Simulation summary

compound; system; method; remark; result
β-Si3N4(0001) with 6.0 NH2 and 6.0 NH per nm²; "band of the skeletal bend at N bonded to two C and Hf (mixed with the skeletal bend at Hf bonded to five N; 3 modes per cell) at the reacting site after the step N-H* + Hf(NEtMe)4 → N-Hf(NEtMe)3* + HNEtMe, 1.5 nm² cell"; PBEsol; "not checked against measurements; the product may have lower forms; rough, from few k-points"; integrated IR absorption intensity per cell, summed over both in-plane polarisations 110 km/mol
OH-terminated α-cristobalite SiO2(101) with 4.9 single Si-OH groups per nm²; "band of the Si-O stretch of OH bonded to Hf and Si (mixed with the bend of OH bonded to Si; motion of the slab's own bonds; 2 modes per cell) at the reacting site after the step O-HfCl3* + H2 → O-HfHCl2* + HCl (earlier: HfCl4 binds at O-H and loses Cl as HCl), in-plane cell area of 1.6 nm²"; r2SCAN+rVV10; "not checked against measurements; the product may have lower forms; less sure, as it couples to atoms that were held"; IR intensity per cell with the field normal to the surface 13 km/mol
a-HfO2 surface at a coverage of 6.7 OH/nm²; "band of the torsion of OH bonded to Hf (mixed with the antisymmetric Hf-O stretch of OH bonded to two Hf; the lower in wavenumber of 2 such; one mode per cell), in-plane cell area of 1.2 nm²"; rev-vdW-DF2; "not checked against measurements; one small patch, and a learned potential made the glass; less sure, as it couples to atoms that were held"; IR intensity per cell with the field normal to the surface 38 km/mol
bare Rh(111); "band of the rock of CH3 bonded to two Rh (the higher in wavenumber of 2 such; one mode per cell) at the reacting site after the step AlMe3 → AlMe2* + Me*, 1.0 nm² cell"; rev-vdW-DF2; "not checked against measurements; the product may have lower forms"; IR intensity per cell with the field normal to the surface 0.0 km/mol
GaN(10-10), with one NH2 on each top Ga and one H on each top N; "band of the scissor of NH2 bonded to Ga and Hf (mixed with the scissor of NH2 bonded to Ga; one mode per cell) at the reacting site after the step N-H* + HfCl4 → N-HfCl3* + HCl, 1.0 nm² cell"; rev-vdW-DF2; "not checked against measurements; the product may have lower forms"; IR intensity per cell with the field normal to the surface 2.2 km/mol
O/Ru(0001) at θ = 1/4 ML, hcp hollow sites, (2×2); "band of the rock of CH3 bonded to Al and Ru (the lower in wavenumber of 2 such; one mode per cell) at the reacting site after the step AlMe3 → AlMe2* + Me*, in-plane cell area of 1.0 nm²"; rev-vdW-DF2; "not checked against measurements; the product may have lower forms"; IR intensity per cell with the field normal to the surface 4.8 km/mol
α-Al2O3(0001) (hydroxylated, bridging OH: 15.3 nm⁻²); "band of the bend of OH bonded to two Al (the 2nd highest in wavenumber of 3 such; 2 modes per cell) at the reacting site before the step O-H* + SiPh(OMe)3 → O-SiPh(OMe)2* + MeOH, in-plane cell area of 1.4 nm²"; rev-vdW-DF2; "not checked against measurements; less sure, as it couples to atoms that were held"; IR intensity per cell with the field normal to the surface 4.7 km/mol
hydroxylated (-111) surface of monoclinic ZrO2 with 4.5 bridging OH groups per nm²; "band of the Zr-O stretch of O bonded to Hf and Zr (mixed with the antisymmetric Zr-O stretch of O bonded to Hf and three Zr; one mode per cell) at the reacting site after the step O-HfCl3* + H2O → O-HfCl2(OH)* + HCl (earlier: HfCl4 binds at O-H and loses Cl as HCl), in-plane cell area of 1.3 nm²"; PBEsol; "not checked against measurements; the product may have lower forms; less sure, as it couples to atoms that were held; rough, from few k-points"; integrated IR absorption intensity per cell, summed over both in-plane polarisations 310 km/mol
bare AlN(10-10); "band of the rock of CH3 bonded to N (the higher in wavenumber of 2 such; 4 modes per cell) at the reacting site after the step Hf(NMe2)4 → Hf(NMe2)3* + NMe2*, in-plane cell area of 0.9 nm²"; rev-vdW-DF2; "not checked against measurements; the product may have lower forms"; IR intensity per cell with the field normal to the surface 31 km/mol
a-InGaZnO4 surface at a coverage of 6.9 OH/nm²; band of the antisymmetric deformation of CH3 bonded to Al (2 modes per cell) at the reacting site before the step O-AlMe(OiPr)* + H2O → O-Al(OH)(OiPr)* + CH4 (earlier: AlMe2(OiPr) monomer binds at O-H and loses Me as CH4), in-plane cell area of 1.2 nm²; PBEsol; "not checked against measurements; one small patch, and a learned potential made the glass; rough, from few k-points"; integrated IR absorption intensity per cell, summed over both in-plane polarisations 4.8 km/mol
Si0.5Ge0.5(100), with OH on each dimer's Si and H on its Ge, on alternate sides of the row; "band of the Si-O stretch of OH bonded to Si (mixed with the bend of OH bonded to Si; motion of the slab's own bonds; the higher in wavenumber of 2 such; 2 modes per cell) at the reacting site before the step O-H* + SiMe3(NMe2) → O-SiMe3* + HNMe2, 1.2 nm² cell"; PBEsol; "not checked against measurements; one random arrangement of the alloy; rough, from few k-points"; integrated IR absorption intensity per cell, summed over both in-plane polarisations 160 km/mol
(2×1)-reconstructed Ge(100) surface with each dimer atom capped by a single H; "band of the C-C stretch of CH3 bonded to C (mixed with the rock of CH3 bonded to C; one mode per cell) at the reacting site after the step Ge-H* + Hf(NEtMe)4 → Ge-NEtMe* + HfH(NEtMe)3, in-plane cell area of 1.3 nm²"; r2SCAN+rVV10; "not checked against measurements; the product may have lower forms"; IR intensity per cell with the field normal to the surface 0.2 km/mol
θ_O = 0.5 ML on W(110), threefold hollow sites, (2×1); "band of the skeletal bend at N bonded to two C and two W (mixed with the antisymmetric W-N stretch of N bonded to two C and two W; the lower in wavenumber of 2 such; one mode per cell) at the reacting site after the step SiMe3(NMe2) → SiMe3* + NMe2*, in-plane cell area of 1.1 nm²"; PBEsol; "not checked against measurements; the product may have lower forms"; IR intensity per cell with the field normal to the surface 0.0 km/mol
bare Cu(111); "band of the C-C stretch of CH bonded to two C and Cu (mixed with the bend of CH bonded to two C and Cu; C-C stretch of CH bonded to two C; the higher in wavenumber of 2 such; one mode per cell) at the reacting site after the step RuCp2 → Ru(C5H5)* + C5H5*, 0.9 nm² cell"; PBEsol; "not checked against measurements; the product may have lower forms"; IR intensity per cell with the field normal to the surface 0.0 km/mol
bare MgO(100); band of the antisymmetric N-C stretch of CH3 bonded to N (one mode per cell) at the reacting site after the step SiMe3(NMe2) → SiMe3* + NMe2*, 1.4 nm² cell; rev-vdW-DF2; "not checked against measurements; the product may have lower forms"; IR intensity per cell with the field normal to the surface 0.0 km/mol
otherwise H-covered Si(110); band of the bend of GeH bonded to Ge and two Si (2 modes per cell) at the reacting site before the step Br* + H* → HBr(g) (at two bonded surface atoms (Ge-Br and Ge-H)), 1.3 nm² cell; r2SCAN+rVV10; not checked against measurements; IR intensity per cell with the field normal to the surface 1.1 km/mol
clean Mo(110) surface; "band of the antisymmetric stretch of H bonded to Mo and Si (mixed with the symmetric stretch of H bonded to Mo and Si; the higher in wavenumber of 2 such; one mode per cell) at the reacting site before the step SiH2Cl* → SiH2* + Cl* (earlier: SiH2Cl2 dissociates at its bond to Cl), in-plane cell area of 1.1 nm²"; rev-vdW-DF2; not checked against measurements; IR intensity per cell with the field normal to the surface 4.0 km/mol
hydroxylated hexagonal La2O3(0001), with 10.0 OH per nm²; "band of the O-H stretch of OH bonded to three La (the lower in wavenumber of 2 such; one mode per cell) at the reacting site before the step O-H* + O-HfCl3* → (O)2HfCl2* + HCl (earlier: HfCl4 binds at O-H and loses Cl as HCl), 1.2 nm² cell"; PBEsol; "not checked against measurements; one of several forms of this termination"; IR intensity per cell with the field normal to the surface 17 km/mol
clean Ir(111) surface; band of the antisymmetric Ru-O stretch of O bonded to Ir and Ru (one mode per cell) at the reacting site after the step RuO4 → RuO3* + O*, in-plane cell area of 1.0 nm²; r2SCAN+rVV10; "not checked against measurements; the product may have lower forms"; IR intensity per cell with the field normal to the surface 0.0 km/mol